Calculated properties

Compound  Symmetry  Case  Functional  Remark  Result
thermal ALD of RhSi on Si-terminated MnP-type RhSi(011) (b < a < c) using Rh(CH2CHCH2)3 followed by Si2H6  -  doses: 10 Pa for 2 s then 100 Pa for 10 s, with 5 s purges  a mean-field microkinetic model on RPBE//rev-vdW-DF2 (worse than guessing on published processes)  this model missed its lab check; growth from the precursor alone may be false; the precursor already loosens a ligand as it lands; the model has no sink for the precursor's carbon, so any that stays limits growth; self-limited growth; not yet steady  net growth per cycle (GPC) of Rh at 200 °C 0.39 atoms/nm²; net growth per cycle (GPC) of Si at 200 °C 0.43 atoms/nm²
dissociation of adsorbed SiCH3 into adsorbed CH3 and an adsorbed Si atom on Si-terminated TaSi2(10-12)  -  -  harmonic transition-state theory on rev-vdW-DF2  this method missed its lab check on barriers  log₁₀ of the forward rate constant kf (s⁻¹) at 200 °C -4.2; log₁₀ of the forward rate constant kf (s⁻¹) at 300 °C -1.3; log₁₀ of the forward rate constant kf (s⁻¹) at 400 °C 0.8; base-10 logarithm of the per-site reverse rate constant in s⁻¹ at 300 °C and unit coverages 1.7
3C-SiC  F-43m  interstitial C, 3C polytype, charge 0, spin 1, about D2d symmetry, nucleus: Si with 4 C at 1.85 to 1.89 Å, 4.37 Å from the atom with the most spin, mean of 8 alike  HSE06  the isotropic part lacks core polarization  ²⁹Si isotropic hf coupling (Axx + Ayy + Azz)/3 -7.48 MHz; b(²⁹Si) (A∥ = a + 2b) -0.75 MHz
third transition state in the aqueous cleavage of the Si-O bond of SiF3-OSi(OH)2F (a cluster model of SiO2) by acid hydrolysis with H3O⁺  -  3 further explicit waters, etchant at 1 mol/L, associative path; at this point: H transfer  B3LYP-D4/C-PCM  -  d(Si–O) for the bond to the leaving group 1.832 Å; imaginary frequency magnitude 455 cm^-1
amorphous Al2O3 with 7.2 OH per 100 Å² of surface  -  inhibitor layer of butyltrihydroxysilane (bound by Si(nBu)(OH)3 + OH* → SiC4H11O3* + H2O), cell footprint 1.11 nm²  ωB97M-V//r²SCAN+rVV10  r2SCAN+rVV10 missed its lab check on layers' densities and losses; one patch of a glass that a learned potential made; sensitive to the site; the slab has a lower form  reaction energy per added molecule from 0 to 0.9 per nm² -1.50 eV; reaction energy per added molecule from 0.9 to 1.8 per nm² -1.08 eV; reaction energy per added molecule from 1.8 to 2.7 per nm² -1.08 eV; reaction energy per added molecule from 2.7 to 3.6 per nm² -0.99 eV; reaction energy per added molecule from 3.6 to 4.5 per nm² -0.16 eV
zinc-blende InP  F-43m  Pd on In's site  DD-RSH-CAM  -  most positive thermodynamically stable charge state 1 e
dissociative attachment of a free electron to RuH2 (gas phase, products RuH⁻ and H)  -  -  PBE0-D3(BJ)//ωB97X-D3(BJ)  not checked against measurements  thermochemical threshold Eth(0 K) 1.90 eV
gas-phase bond fission of SeOCl yielding SeO + Cl  -  -  ωB97M-V//ωB97X-D3(BJ)  not checked against measurements  bond cleavage energy at 0 K 2.29 eV
reaction H2* → 2 H* on Si-terminated CoSi2(111) precovered with 13.5 Si per nm²  -  1.12 nm² of surface per periodic cell  r²SCAN+rVV10//rev-vdW-DF2  the same calculation in rev-vdW-DF2 missed its lab check on clean surfaces' barriers; the saddle has no imaginary mode on a rigid slab; the clean surface was searched harder than the layer; the clean surface's value is doubtful  coverage-induced shift of the transition-state energy from its clean-surface value, both relative to the gas phase 0.15 eV
Ge (Fd-3m) with B on 0.781% of the Ge sites (3.4×10²⁰ cm⁻³)  -  periodic array of neutral dopants, at the undoped r2SCAN lattice, site symmetry -43m  r²SCAN  not checked against measurements  mean radius R1 of the first coordination shell of B 2.162 Å; off-site displacement of the boron atom 0.00 Å; average bond length of the replaced host atom before doping 2.458 Å
silicon dangling bond back-bonded to three carbon atoms near the interface of Al2O3 with the (0001) face of 4H-SiC  -  0.8 Å into the 4H-SiC from interface 1, the Si face, (0001), of 4H-SiC against Al2O3, total charge 0, reaction: Si• + HF → Si-F + H  LC-ωPBE  one path at one site in one model; not checked against measurements  reaction energy, ΔE 0.15 eV
m-HfO2  -  F at an interstitial site next to H at an interstitial site, charge +1, spin 1/2, about C1 symmetry, nucleus: Hf with 7 O at 2.05 to 2.24 Å, 3.06 Å from the atom with the most spin  r²SCAN on HSE06 geometries  -  ∫(ρ↑ − ρ↓) dV over the atom's Voronoi cell -0.006 electrons